We ran r²SCAN+rVV10//rev-vdW-DF2 on the fragmentation of surface-bound SiH$_{3}$N(CH$_{3}$)$_{2}$ into surface-bound N(CH$_{3}$)$_{2}$ and SiH$_{3}$ on silicon-terminated TaSi$_{2}$(10$\bar{1}$2) with 11.8 predeposited silicon atoms per square nanometer (cell cross-section 1.53 nm^2) (remark: the same calculation in rev-vdW-DF2 missed its lab check on clean surfaces' barriers; it binds differently on the clean surface) and found that its coverage-induced shift of the transition-state energy from its clean-surface value, both relative to the gas phase is 0.75 eV.
We ran optB88-vdW//rev-vdW-DF2 on the reaction RuF5* + H* → RuF4* + HF* on Ru(0001) precovered with 11.8 H per nm² (1.02 nm² cell) (remark: the same calculation in rev-vdW-DF2 missed its lab check on clean surfaces' barriers; only an estimate, as no saddle converged; the clean surface's value is doubtful) and found that its coverage-induced shift of the transition-state energy from its clean-surface value, both relative to the gas phase is 1.57 eV.
When the reaction H2* → 2 H* on Si-terminated CoSi2(111) precovered with 10.8 H per nm² (cell cross-section 1.12 nm^2) is calculated with RPBE//rev-vdW-DF2 (remark: the clean surface's value is doubtful; it binds differently on the clean surface), the coverage-induced shift of the transition-state energy from its clean-surface value, both relative to the gas phase is 0.39 eV.
We ran rev-vdW-DF2 on the reaction SiH(CH3)3* → Si(CH3)3* + H* on Mo(110) precovered with 7.1 CH3 per nm² (1.12 nm² cell) (remark: this method missed its lab check on clean surfaces' barriers; the clean surface's value is doubtful) and found that its coverage-induced shift of the transition-state energy from its clean-surface value, both relative to the gas phase is 0.40 eV.